| crystal | space group | system | functional | remark | result | measured |
|---|---|---|---|---|---|---|
| hexagonal Li-Ni-Tl compound LiNi2Tl | P6_3/mmc | - | DFT-PBEsol | - | a 4.181 angstrom; c-axis lattice parameter 7.482 angstrom | - |
| rhombohedral Hg6Cd2SeSTe6 | R3m | - | DFT-PBEsol | - | volume 32.6 Å3/atom | - |
| trigonal Al2CS(11-20) | P3m1 | 5.2 Å thin film | HSE06@PBE | - | electron affinity χ 3.38 eV | - |
| orthorhombic tridymite (SiO2) | C222_1 | (110) face, 13.2 Å thin film | PET-OMAD-S (machine-learned potential) | - | E_surf 1.80 J/m2 | SiO2 (phase not stated): mean surface energy = 0.3 J/m² |
| MgSc4In2HfO12 | C2 | - | DFT-PBE | - | electron effective mass m* 0.51 m_0 | - |
| α-Ta2C(10-10) | P-3m1 | 13.4 Å thin film | DFT-PBE | - | computed energy band gap 0.00 eV | bulk Ta2C (P-3m1): band gap = 0 eV (a metal, no gap) |
| 3C-GaP(110) | - | 7.8 Å thin film | DFT-PBE | - | E_surf 0.74 J/m2 | surface energy = 1.9 J/m² (zinc-blende, (110) face) |
| rhombohedral magnesium zinc oxide (Mg3ZnO4) | R-3m | neutral antisite zinc on the magnesium sublattice (site 2 of 2), 32 atoms per supercell | PBEsol0 | - | computed max. energy gap near EF 5.656 eV; computed E_LUMO − E_HOMO 5.656 eV | - |
| trigonal AlGaPSb(11-20) | P3m1 | 4.1 Å thin film | DFT-HSE06 | - | electron affinity χ 3.59 eV | - |
| orthorhombic zirconium titanium hydride (ZrTiH2) | Pmmm | hafnium on the titanium site, substitution level 1/8 | DFT-PBEsol | - | ΔE_sub -0.08 eV | - |
| monoclinic Si3CO8 | C2 | aluminum on the silicon site (site 2 of 2), substitution level 1/12 | DFT-PBEsol | - | computed max. energy gap near EF 5.669 eV; computed E_LUMO − E_HOMO 0.000 eV | - |
| LiNbO3-type SnMnO3 | - | germanium on the tin site, substitution level 1/8 | DFT-PBEsol | - | ΔE_sub 0.34 eV | - |
| rhombohedral gallium aluminum nitride (GaAl4N5) | R3m | - | DFT-r2SCAN | - | computed max. energy gap near EF 3.476 eV; computed E_LUMO − E_HOMO 3.476 eV | - |
| trigonal AlGaAsSb(11-20) | P3m1 | 6.3 Å thin film | PBE+D3(BJ) | - | E_surf 0.70 J/m2 | - |
| hexagonal titanium indium nitride (Ti2InN) | P6_3/mmc | - | PBE+rVV10L | - | DOS near EF (about ±0.4 eV) 0.522 states/eV per atom | - |
| TaMoS3Se | P3m1 | neutral S vacancy (site 2 of 3), 24-atom cell, from the pure elements | PBE+D3(BJ) | - | formation energy E_f 3.54 eV | - |
| monoclinic SiGe | Pm | - | DFT-PBE | - | mean interatomic distance between germanium and its 4 nearest neighbouring atoms 2.444 angstrom | - |
| NbMoSe4 | Pmma | sheet, 1 layer | DFT (LDA) | doubtful: it includes the strain energy of another functional's geometry | ΔEf -0.73 eV per atom | - |
| ε-Ti2N | P42/mnm | (100) surface, 14.9 Å film | DFT-r2SCAN | - | E_surf 3.03 J/m2 | - |
| rhombohedral tantalum niobium nitride (TaNb2N3) | R32 | boron on the nitrogen site, 1-in-12 doping, with -1% equibiaxial strain parallel to (0001) | PET-OMat-S (machine-learned potential) | - | ΔE_sub 2.73 eV | - |
| SrCl2 | Pnnm | (010) surface, 10.0 Å film | DFT-PBEsol | - | average nearest-neighbor distance 2.823 angstrom; film thickness (nucleus to nucleus) 8.957 angstrom; shortest interatomic distance d_min 2.790 angstrom | - |
| PtCo2Si6 | Immm | (001) surface, 22.8 Å film | DFT-PBEsol | - | work function φ 4.97 eV | - |
| BeSnAs2 | R3m | (11-20) surface, 6.0 Å film | BLYP+D3(BJ) | - | VBM depth below vacuum 4.93 eV | - |
| Pt4SSe7 | - | sheet | DFT-PBEsol | doubtful | VBM depth below vacuum 5.74 eV | - |
| monoclinic scandium aluminum nitride (Sc4AlN5) | C2/m | neutral vacant scandium site (site 1 of 2), 30 atoms per supercell | r2SCAN+rVV10 | doubtful: the moment doesn't fit the electron count, so bands are partly filled on this k-mesh | computed max. energy gap near EF 0.905 eV; computed E_LUMO − E_HOMO 0.000 eV | - |
| rhombohedral yttrium aluminum oxide (YAlO3) | R-3c | - | DFT-PBEsol | doubtful: it includes the strain energy of another functional's geometry | ΔEf -3.39 eV per atom | YAlO3 (perovskite, Pnma): formation enthalpy = -1813.4 kJ/mol, or -3.7589 eV/atom (298 K) |
| orthorhombic hafnium molybdenum phosphide (HfMoP2) | Imm2 | (010) face, 6.8 Å thin film | DFT-PBEsol | doubtful: it includes the strain energy of another functional's geometry | E_surf 2.28 J/m2 | - |
| hexagonal mercury zinc sulfide (HgZn2S3) | P6_3mc | indium on the mercury site, substitution level 1/6 | DFT-PBE | - | computed max. energy gap near EF 0.317 eV; computed E_LUMO − E_HOMO 0.000 eV | - |
| hexagonal hafnium molybdenum nitride (HfMoN2) | P-6 | - | DFT-PBE | - | ΔEf -1.05 eV per atom | - |
| orthorhombic Cd4SeTe3 | Pmm2 | antimony on the selenium site, substitution level 1/4 | DFT-PBEsol | - | ΔE_sub 1.84 eV | - |
| CoCu | P63/mmc | (10-10) surface, 6.4 Å film | DFT-PBEsol | - | E_surf 2.07 J/m2 | - |
| cubic Ti3SiC4 | P-43m | - | DFT-PBEsol | - | compression modulus 179 GPa | - |